[DFT-PBEsol] P21/c monoclinic Hf₀.₅Zr₀.₅O₂ with cation-site La (6.25%) and anion-site H (3.12%), zero stress, one Hf₁₅Zr₁₅La₂O₆₂H₂ special quasirandom structure (SQS) (remark: not checked against measurements): smallest pseudocubic lattice constant = 5.141 Å, second-longest pseudocubic lattice parameter = 5.223 Å, largest of the three pseudocubic cell lengths = 5.296 Å
[r2SCAN on HSE06 geometries] monoclinic ZrO₂, zirconium-site hafnium adjacent to zirconium-site gallium, charge 0, spin 1/2, about C1 symmetry, nucleus: Zr with 7 O at 2.03 to 2.28 Å, 2.28 Å from the atom with the most spin (remark: a lower, rearranged state exists; the sign means little, as η is near 1): quadrupole interaction constant eQV_zz/h for zirconium-91 = -25.3 MHz
[HSE06 on r2SCAN geometries] amorphous ternary oxide containing gallium and zinc in a mole ratio of 1 to 1, Zn atom (bonded to 4 O at 1.92 to 2.01 Å), quenched sample no. 6, free of defects (remark: such values missed their lab check; a learned potential made the glass): zinc-67 quadrupolar coupling C_Q = -14.4 MHz
[r2SCAN+rVV10 on rescaled r2SCAN geometries] Ni2Si (Pnma), P trapped at a vacancy of Ni, the lowest of the inequivalent Ni sites (remark: not checked against measurements; the lowest interstitial has a host atom off its site, which may take a high barrier to reach; in the undisturbed crystal it would dissolve less, bind to vacancies more strongly and perhaps move faster; includes the vacancy's move to another kind of site): log10 of the vacancy concentration per host atom required to trap 50% of the P at 100 °C = -35.0, log10 of the vacancy concentration per host atom required to trap 50% of the P at 400 °C = -19.7, log10 of the vacancy concentration per host atom required to trap 50% of the P at 800 °C = -12.6
[DFT-PBEsol] Ti-doped antipolar orthorhombic Pbca HfO₂ with 6.25% of the cation sites occupied by Ti, Hf₃₀Ti₂O₆₄ SQS supercell, one configuration, matched to the polar phase's (001) plane at 0% biaxial strain, own lowest-energy orientation (remark: not checked against measurements): ΔE vs. polar Pca21 film = -12.9 meV per formula unit
[rev-vdW-DF2] sphalerite-type ZnS(110) with a 2:1 mix of molecular and dissociated (SH + H) H₂S, totaling one molecule per surface Zn, band of the free S-H stretch of weakly hydrogen-bonded SH2 bonded to Zn (one mode per cell) at the reacting site after the step S-H* + HfCl4 → S-HfCl3* + HCl, cell area 1.2 nm² (remark: the product may have lower forms): ω_harm = 2554 1/cm
[PBE0-D4//rev-vdW-DF2] solid Tl(diglyme)(hfac), molecular crystal in the Pnma structure, primitive cell containing 4 formula units (remark: the same calculation in rev-vdW-DF2 missed its lab check on differences between like compounds): sublimation energy at 0 K without ZPE = 120.2 kJ mol⁻¹, enthalpy of sublimation at 298 K = 115.6 kJ mol⁻¹, D4 dispersion correction to the static sublimation energy = 123.0 kJ mol⁻¹
[PBEsol ΔSCF on r2SCAN+rVV10 geometries] bare amorphous HfO2, surface Hf atom (bonded to 5 O, and to O of the adsorbate; 1.9 Å below the adsorbate-free surface's top heavy atom) beside reacted MeOH (split into CH3O (on Hf) and H (on O)), coverage 0.84 per nm² (remark: its lab check passed, but had no case like this; one small patch, and a learned potential made the glass; its calibration, in a metal, may not carry over; other products may be lower; less sure for a transition metal in a compound): Hf 4f7/2 binding energy (referenced to the vacuum level of the adsorbate-free surface, calibrated to one measured line) = 21.04 eV
[r2SCAN+rVV10] diamond(111), with one H on each top C atom, after replacing 18.3 H per nm² by Cl, 0.88 nm² surface cell (remark: a rebuilt layer, which a real surface needn't reach; this method missed its lab check on level shifts): VBM of the upper half of the slab vs. vacuum = -5.93 eV, lowest empty level of the top half of the slab, measured from vacuum = -5.27 eV
[RPBE//rev-vdW-DF2] Al(CH₃)₃ adsorbate on gamma-TiAl(110) (Al termination) precovered with I at 6.6 nm⁻², surface cell area 1.37 nm² (remark: the same calculation in rev-vdW-DF2 missed its lab check on clean surfaces; the surface itself rearranges; an adsorbed state may be short-lived; may include a further rebuilding of the surface; it binds differently on the clean surface): adsorption energy relative to that on the clean surface (positive = destabilized) = 0.28 eV
[rev-vdW-DF2] transition state for H diffusion into Ru(101̄0), H overlayer of areal density 14.4 nm⁻² (10 atoms per cell), most weakly held atom between its optimal sites on the surface and no more than 2.15 Å beneath it, remainder left adsorbed (remark: the saddle leads to a state with another adatom moved): height h of H above the top atoms of the bare surface = -0.49 Å, H–Ru NN distance = 1.67 Å, shortest distance from this hydrogen atom to another hydrogen atom of the layer = 2.23 Å, Bader net atomic charge Q(H) = -0.19 e
[DFT-PBEsol] Cl diffusion along the coincidence interface of Cu(001) with TiN(001), matched at 13:9 surface cells, rotated by 33.7°, TiN strained by 1.5% and 1.5% (remark: the same calculation in r2SCAN missed its lab check; an idealized interface; may depend on the cell's width): Em of the Cl interstitial/interstitialcy along [110] = 1.18 eV, Em of the Cl interstitial/interstitialcy along [1̄10] = 1.18 eV
[r2SCAN+rVV10//rev-vdW-DF2] reaction Si2H6* + Cl* → SiH3SiH2* + HCl* on Si-terminated PtSi(011) (axes b < a < c) precovered with 6.3 Cl per nm², surface cell area 1.58 nm² (remark: the same calculation in rev-vdW-DF2 missed its lab check on clean surfaces' barriers; the barrier may be too high, as the path starts above the reactants' lowest state; the surface itself rearranges; the layer rearranges into a higher form than its reference, and a lower one may exist; the clean surface's value is doubtful): ΔΔE_TS (covered − clean, each vs. gas phase) = 2.63 eV
[r2SCAN-D4/SMD//B3LYP-D4] aqueous cleavage of the Si-N bond of SiCl(OH)2-NHSiH3 (a cluster model of nitride with leftover Cl) by F⁻, 3 added explicit waters, c(etchant) = 1 mol/L, along the associative path (remark: this method missed its lab check; ωB97M-V's Si-N barriers are far below those from measured etch rates): maximum Gibbs energy rise from the reactants or any minimum to a later transition state at 25 °C = 62.8 kJ mol⁻¹, log₁₀(k_TST/s⁻¹) per bond (25 °C, [etchant] = 1 M) = 1.8
[r2SCAN+rVV10] SiH3(NMe2) adsorbed on AlN(0001), with three F for every four top Al atoms, molecular adsorption, coverage 1.00 nm⁻² (remark: the slab has an unscreened polarization field; a bond of the surface opens): adsorbate charge state from Bader charge analysis (net charge, electron gain negative) = 0.07 e, change in vacuum level on adsorption = -0.34 eV
[HSE06 on r2SCAN geometries] amorphous In-Ga oxide (In:Ga = 1:2), O atom (bonded to 1 In and 2 Ga at 1.82 to 2.11 Å), defect-free, quenched sample 4 (remark: such values missed their lab check; a learned potential made the glass): electric quadrupole coupling constant C_Q of the O-17 nucleus = 5.84 MHz
[LAK on r2SCAN geometries] amorphous ternary oxide containing indium and zinc in a mole ratio of 5 to 1, O atom (bonded to 4 In; 3.53 Å from the defect) at interstitial H (charge +1; as a hydroxyl; nearest metals Zn at 2.4 Å, In at 2.7 Å, In at 2.8 Å, In at 3.0 Å and In at 3.5 Å) (remark: such values missed their lab check; a learned potential made the glass): electric quadrupole coupling constant C_Q of the O-17 nucleus = 3.02 MHz
[r2SCAN+rVV10] a free-standing (010) film of 6 cation layers cut from non-polar orthorhombic (Pbcn) Hf0.5Zr0.5O2, indexed on a 4.9 × 5.7 × 5.2 Å cell, Hf and Zr in alternate planes, with 1 H2O taken up on each face per 26 Å² cell (remark: not checked against measurements; it may have no barrier to the lower form; sensitive to the arrangement of H; only metastable; the k-mesh can miss a band edge): electron affinity Eea of the termination with the higher vacuum energy, using the bulk conduction band edge = 2.35 eV, electron affinity E_vac − EC (bulk EC, lower of the two faces' vacuum levels) = 1.81 eV
[LAK on r2SCAN geometries] amorphous In-Ga-Zn oxide (In:Ga:Zn = 3:2:1), O atom (bonded to 2 In and 1 Ga; 3.96 Å from the defect) at an O vacancy holding one H (charge -1; as H on metal; the missing O was bonded to 1 In, 2 Ga and 1 Zn; nearest metals Ga at 1.8 Å, In at 1.9 Å, Ga at 2.3 Å, Zn at 2.3 Å and Ga at 3.5 Å) (remark: such values missed their lab check; a learned potential made the glass; metals trap two of the electrons, and in HSE06 such forms are almost never as stable as charge +1): electric quadrupole coupling constant C_Q of the O-17 nucleus = 1.74 MHz
[TASK on r2SCAN+rVV10 geometries] 2H-MoS₂ (P63/mmc) doped on the Mo site to Ta/(Ta + Mo) = 12.5% (2.3×10²¹ cm⁻³), bulk layered host at its undoped r2SCAN+rVV10 lattice constants, regularly spaced neutral dopants, without spin-orbit effects (remark: not checked against measurements): energy of the conduction valley at K relative to the valley between Γ and K (undoped host) = -0.072 eV
[DFT-HSE06] interstitial H in the GeO₂/Ge(110) interface region, 7.7 Å on the Ge side of interface 1, coordinated by 2 Ge at charge +1 and by 1 Ge at charge -1 (remark: one site in one model; its depth differs with its charge; this method missed its lab check): effective U for charge state 0 = -0.64 eV
[DFT-HSE06] alpha-quartz GeO₂, hydrogen at an interstitial site adjacent to hydrogen at an interstitial site, charge +1, spin 1/2, about C1 symmetry, nucleus: O with 2 Ge at 1.73 to 1.74 Å, 1.74 Å from the atom with the most spin (remark: this charge is never the stable one): p-projected spin magnetization within the atom's PAW sphere = 0.031 electrons
[B3LYP-D4/C-PCM] second transition state in the aqueous cleavage of the Si-Si bond of SiF3-Si(SiH3)2GeH3 (a cluster model of SiGe) by HF2⁻, 3 further explicit waters, etchant at 1 mol/L, associative path; at this point: Si-F forms and H transfer: interatomic distance r(Si-Si) for the bond to the departing group = 2.367 Å, magnitude of the imaginary frequency ν‡ = 126 1/cm, length of the forming Si–F bond = 2.388 Å, angle θ between the incipient bond and the bond to the leaving group (LG) = 80 degrees
[transition-state theory with Eckart tunneling on ωB97M-V//ωB97X-D3(BJ)] silyl-transfer reaction Ti(CH₃)Cl₃ + Si₂Cl₆ → Ti(SiCl₃)(CH₃)Cl₂ + SiCl₄ in the gas phase (remark: not checked against measurements): log10 of the bimolecular rate constant in cm³/(molecule·s) at 100 °C (high-pressure limit) = -45.4, log10 of the bimolecular rate constant in cm³/(molecule·s) at 200 °C (high-pressure limit) = -39.2, log10 of the bimolecular rate constant in cm³/(molecule·s) at 300 °C (high-pressure limit) = -35.1, log10 of the bimolecular rate constant in cm³/(molecule·s) at 400 °C (high-pressure limit) = -32.2
[LAK on r2SCAN geometries] amorphous multicomponent oxide with In, Ga and Zn cations in a mole ratio of 2:3:1, O atom (bonded to 3 Ga; 2.56 Å from the defect) at an O vacancy (charge 0; the missing O was bonded to 1 In and 2 Ga; nearest metals Ga at 1.6 Å, In at 1.7 Å, Ga at 2.8 Å, Ga at 3.2 Å and Ga at 3.6 Å) (remark: such values missed their lab check; a learned potential made the glass; includes a lasting rearrangement of the glass): electric quadrupole coupling constant C_Q of the O-17 nucleus = 3.17 MHz
[HSE06//r2SCAN+rVV10] Cl-covered In₀.₅Ga₀.₅As(110) at a coverage of 11.0 Cl atoms/nm², starting from the clean surface, removal of one surface atom as GaCl3(g), 1.46 nm² surface cell (remark: not checked against measurements; a rebuilt layer, which a real surface needn't reach; an upper bound; the alloy is an ordered stand-in): removal energy at the easiest site found, with any ligands taken from the surface = 0.89 eV
[DFT-HSE06] wurtzite GaN, beryllium at an interstitial site adjacent to nitrogen-site phosphorus, charge +1, spin 1/2, about Cs symmetry, nucleus: P with 1 Be at 2.09 Å and 4 Ga at 2.24 to 2.26 Å, part of the defect, 2.09 Å from the atom with the most spin (remark: this charge is never the stable one): spin density integrated over the atom's Voronoi cell = 0.039 electrons, Ns↑ − Ns↓ in the atom's PAW sphere = 0.003 electrons, p-projected spin magnetization within the atom's PAW sphere = 0.004 electrons, d-orbital spin population in the atom's PAW sphere = 0.013 electrons
[DFT-r2SCAN] an O vacancy near the interface of amorphous ZrO2 on amorphous SiO2, 1.2 Å into the amorphous ZrO2 from interface 1 (remark: one site in one model; the glass itself may hold the carrier; the defect moves or rebonds away from this site; a lower structure may be missing; the same calculation in HSE06 missed its lab check): thermodynamic charge-state transition energy (+2/0) measured from the valence band top of amorphous ZrO₂ = 3.70 eV
[DFT-HSE06] zircon-type HfSiO₄, silicon on the hafnium site adjacent to oxygen-site nitrogen, charge -2, spin 1/2, about C1 symmetry, nucleus: O with 1 Si at 1.60 Å and 1 Hf at 2.11 Å, 2.5 Å from the atom with the most spin: p-projected spin magnetization within the atom's PAW sphere = 0.026 electrons
[r2SCAN+rVV10] a 4-atom Ni cluster on bare wurtzite ZnO(10-10), lowest form found, unreacted with the surface (remark: this method missed its lab check; the intact adatom is only metastable; the program warned about an electronic state; the flat form isn't level): binding energy per atom relative to isolated adatoms (positive = bound) = 0.71 eV
[optB88-vdW on rev-vdW-DF2 geometries] adsorbate-free Au(111) surface, ordered monolayer of the thiol C11H24OS (R-SH → RS* + ½ H2, R = 11-hydroxyundecyl), grafting density 4.58 molecules/nm², 1 per simulation cell (remark: this kind of calculation missed its lab check; without the metal adatoms that real thiolates bind; such changes were mostly too negative; noisy by about 0.05 eV; without the herringbone reconstruction): work-function modification Δϕ due to the coating = -1.90 eV
[PBEsol on r2SCAN geometries] densified glassy SiO₂ with a single Co interstitial, 0 charge state, average over supercells (remark: not checked against measurements; the glass is a bond-switching model; an electronic state is unsure): Em (10 Å, from lowest-energy site) = 1.51 eV